DFT results

Crystal	Symmetry	Case	Method	Computed band gap [eV]	expt.
Ni6Cu5Al	Immm, orthorhombic	-	DFT-HSE06	0.00	-
ScPdP	Pnma, orthorhombic	-	HISS	0.00	-
Co2IrNi3GeSi5	Pmm2, orthorhombic	-	PBEsol+DMFT	0.00	-
KTcO3	P21/m, monoclinic	(001) face, 13.0 Å film	HISS	3.53	-
Co2CuAl3	P4/mmm, tetragonal	(110) face, 8.0 Å film	DFT-r2SCAN	0.00	-
CoPt5Cu4	P4/mmm, tetragonal	(101) face, 10.8 Å film	DFT-HSE06	0.00	-
Fe3CoPt4	P4/mmm	(110) surface, 3.8 Å film	HISS	0.00	-
Pb6S2Te3Se	Cm, monoclinic	-	vdW-DF-cx	0.45	-
silver selenide	Pnma, orthorhombic	-	DFT-HSE06	0.31	Ag2Se (orthorhombic, P212121): band gap = 0.15 eV
CaAs2	Pnma, orthorhombic	-	mBEEF	0.00	-
Ca4GeSe5	I4, tetragonal	-	optB88-vdW	2.44	-
In4GaP4As	Imm2, orthorhombic	(010) face, 6.2 Å film	HISS	1.01	-
platinum silicide	I4/mcm, tetragonal	(100) face, 8.2 Å film	AM05	0.00	bulk PtSi (phase not stated): band gap = 0 eV (metallic, no gap)
GaBN2	P3m1	-	DFT (LDA)	3.40	-
SrCaSi	F-43m, cubic	(110) face, 10.4 Å film	HSE12s	0.64	-
V4Mo	R-3m, rhombohedral	-	DFT-r2SCAN	0.00	-